dissociation of adsorbed (CH3)2NNH2 into adsorbed CH3N(CH2)NH2 and H on PF3-precovered Rh(111) (3.0 PF3 per nm²), lateral cell area: 1.01 nm² | optB88-vdW//rev-vdW-DF2 (remark: the same calculation in rev-vdW-DF2 missed its lab check on clean surfaces' barriers; the barrier may be too high, as the path starts above the reactants' lowest state; the layer rearranges into a higher form than its reference, and a lower one may exist; any barrier to entering the layer is left out) | ETS relative to the gas-phase reactant -0.85 eV
breakdown of SiH(CH3)3* into SiH(CH3)2* and CH3* on an Mo(110) surface carrying a preadsorbed Cl layer of 8.0 atoms per nm², lateral cell area: 1.12 nm² | RPBE//rev-vdW-DF2 (remark: the barrier may be too high, as the path starts above the reactants' lowest state; the layer rearranges into a higher form than its reference, and a lower one may exist) | ETS relative to the gas-phase reactant 3.98 eV | difference in gas-referenced transition-state energy between the covered and clean surfaces (covered − clean) 2.36 eV
reaction Ru(Me-amd)2(CO)2* → Ru(CH3NC(CH3)NCH2)(Me-amd)(CO)2* + H* on Ru(0001) precovered with 23.9 B per nm², 1.59 nm² cell, Me-amd: N,N'-dimethylacetamidinate | optB88-vdW//rev-vdW-DF2 (remark: the same calculation in rev-vdW-DF2 missed its lab check on clean surfaces' barriers; the saddle has no imaginary mode on a rigid slab; the surface itself rearranges; the search may have missed a lower arrangement of the layer) | ETS relative to the gas-phase reactant -2.03 eV
the reaction Co(acac)3* → Co(CH3C(O)CHC(CH2)O)(acac)2* + H* on Si-terminated CoSi2(111) precovered with 6.1 H per nm², 1.49 nm² cell, acac: acetylacetonate | RPBE//rev-vdW-DF2 (remark: any barrier to entering the layer is left out) | ETS relative to the gas-phase reactant 2.64 eV
reaction Ni(iPr-amd)2* → Ni(CH3CH(CH3)NC(CH2)NCH(CH3)CH3)(iPr-amd)* + H* on Ni/Si-terminated NiSi(111) precovered with 0.6 iPr-amd per nm², 1.54 nm² cell, iPr-amd: N,N'-diisopropylacetamidinate | rev-vdW-DF2 (remark: this method missed its lab check on clean surfaces' barriers) | ETS relative to the gas-phase reactant -0.90 eV
reaction Ru(C6H6)(chd)* → Ru(cyclo[CH2CHCHCHCHCH])(C6H6)* + H* on Al-terminated RuAl(100) precovered with 1.9 CH3CH(CH2)CH3 per nm², 1.61 nm² cell, chd: 1,3-cyclohexadiene | RPBE//rev-vdW-DF2 | ETS relative to the gas-phase reactant 1.92 eV
reaction Si3H8* → SiH3SiHSiH3* + H* on Si-terminated C54-TiSi2(111) precovered with 3.9 (Cp) per nm², lateral cell area: 1.82 nm² | optB88-vdW//rev-vdW-DF2 (remark: the same calculation in rev-vdW-DF2 missed its lab check on clean surfaces' barriers; the layer has a lower arrangement that the search missed; the surface itself rearranges; the layer rearranges into a higher form than its reference, and a lower one may exist; the barrier may be too low, as DFT didn't follow the whole path) | ETS relative to the gas-phase reactant 1.48 eV
reaction CuCl* → Cu* + Cl* on Al-terminated θ-CuAl2(001) precovered with 6.2 C2H5 per nm², lateral cell area: 1.46 nm² | r2SCAN+rVV10//rev-vdW-DF2 (remark: the same calculation in rev-vdW-DF2 missed its lab check on clean surfaces' barriers; the layer has a lower arrangement that the search missed; the surface itself rearranges; any barrier to entering the layer is left out) | ETS relative to the gas-phase reactant -2.47 eV
reaction RhCl(CO)2* → RhCl(CO)* + CO* on Si-terminated MnP-type RhSi(011) (axes b < a < c) precovered with 12.6 H per nm², lateral cell area: 1.58 nm² | rev-vdW-DF2 (remark: this method missed its lab check on clean surfaces' barriers; the barrier may be too high, as the path starts above the reactants' lowest state; the saddle has no imaginary mode on a rigid slab; the layer rearranges into a higher form than its reference, and a lower one may exist) | ETS relative to the gas-phase reactant -1.05 eV | difference in gas-referenced transition-state energy between the covered and clean surfaces (covered − clean) 1.96 eV
decomposition (CH3)2NNH2* → N(CH3)2* + NH2* at 1.9 (EtCp) nm⁻² precoverage on Ir(111), lateral cell area: 1.61 nm² | RPBE//rev-vdW-DF2 (remark: any barrier to entering the layer is left out) | ETS relative to the gas-phase reactant 0.32 eV
reaction Sc(Me-amd)Cp2* → ScCp2* + Me-amd* on Al/Sc-terminated Al3Sc(111) precovered with 10.3 Sc per nm², 2.03 nm² cell, Me-amd: N,N'-dimethylacetamidinate | rev-vdW-DF2 (remark: this method missed its lab check on clean surfaces' barriers; the barrier may be far too high, as the path may not begin at the reactant's lowest pose) | ETS relative to the gas-phase reactant -3.06 eV
the reaction SiI2* → SiI* + I* on Si-terminated TaSi2(10-12) precovered with 15.7 Si per nm², 1.53 nm² cell | rev-vdW-DF2 (remark: this method missed its lab check on clean surfaces' barriers; the barrier may be too high, as the path starts above the reactants' lowest state; counts from the reactant's rearranged layer; the top may be too high, as its layer is in a higher form than the reactant's; the layer is metastable) | ETS relative to the gas-phase reactant -2.07 eV